Calculated properties

r2SCAN run on monoclinic Na3BN2 (#14) finished: minimum distance from N to its nearest neighbors = 1.347 angstrom, largest N–ligand distance in the first coordination shell = 1.348 angstrom
r2SCAN run on tetragonal yttrium scandium indium nitride (YScInN3) (#107), (100) biaxial strain, ε = +2% (remark: doubtful) finished: minimum distance from N to its nearest neighbors = 2.236 angstrom, largest N–ligand distance in the first coordination shell = 2.652 angstrom
r2SCAN run on In6PNAs2Sb2 (Cm) finished: minimum distance from N to its nearest neighbors = 2.197 angstrom, largest N–ligand distance in the first coordination shell = 2.376 angstrom
r2SCAN run on Ta2Nb3N5 (C2/m) finished: minimum distance from N to its nearest neighbors = 2.078 angstrom, largest N–ligand distance in the first coordination shell = 2.342 angstrom
PBEsol run on monoclinic Ta3Nb3CN5 (#8) finished: minimum distance from N to its nearest neighbors = 2.172 angstrom, largest N–ligand distance in the first coordination shell = 2.227 angstrom
PBEsol run on monoclinic CrTiCN (#8) finished: minimum distance from N to its nearest neighbors = 2.081 angstrom, largest N–ligand distance in the first coordination shell = 2.101 angstrom
r2SCAN run on monoclinic tungsten molybdenum nitride (WMoN2) (#9) finished: minimum distance from N to its nearest neighbors = 2.137 angstrom, largest N–ligand distance in the first coordination shell = 2.261 angstrom
PBEsol run on monoclinic Ga2Al3NP4 (#8) finished: minimum distance from N to its nearest neighbors = 1.916 angstrom, largest N–ligand distance in the first coordination shell = 2.058 angstrom
PBEsol run on monoclinic Ga3B3N5As (#8) finished: minimum distance from N to its nearest neighbors = 1.377 angstrom, largest N–ligand distance in the first coordination shell = 1.846 angstrom
PBEsol run on monoclinic GeSi2N4 (#6) finished: minimum distance from N to its nearest neighbors = 1.722 angstrom, largest N–ligand distance in the first coordination shell = 1.836 angstrom
LDA run on monoclinic titanium niobium nitride (Ti2NbN3) (#12) finished: minimum distance from N to its nearest neighbors = 2.071 angstrom, largest N–ligand distance in the first coordination shell = 2.152 angstrom
PBEsol run on monoclinic yttrium scandium indium nitride (Y4Sc3InN8) (#10) finished: minimum distance from N to its nearest neighbors = 2.268 angstrom, largest N–ligand distance in the first coordination shell = 2.422 angstrom
PBEsol run on monoclinic yttrium scandium gallium nitride (YSc2GaN4) (#12) finished: minimum distance from N to its nearest neighbors = 2.133 angstrom, largest N–ligand distance in the first coordination shell = 2.488 angstrom
PBE run on monoclinic Ta2NbCN2 (#6) finished: minimum distance from N to its nearest neighbors = 2.041 angstrom, largest N–ligand distance in the first coordination shell = 2.205 angstrom
PBEsol run on monoclinic indium gallium nitride (InGaN2) (#8) finished: minimum distance from N to its nearest neighbors = 1.938 angstrom, largest N–ligand distance in the first coordination shell = 2.188 angstrom
rev-vdW-DF2 run on GaB3N3As (Cm) finished: minimum distance from N to its nearest neighbors = 1.426 angstrom, largest N–ligand distance in the first coordination shell = 1.583 angstrom